Compound  System  Theory  Remark  Quintet–triplet electronic energy gap (E$_Q$ − E$_T$) [eV]
gaseous RhCl(OH)⁺  triplet, cation of: chloro(hydroxo)rhodium  ωB97M-V//ωB97X-D3(BJ)  -  0.22
gaseous FeH(CO)2⁺  triplet, cation of: dicarbonylhydridoiron  B2GP-PLYP-D3(BJ)//ωB97X-D3(BJ)  a ground state's spin is unsure; spin-contaminated; a structure keeps a stray imaginary mode  0.24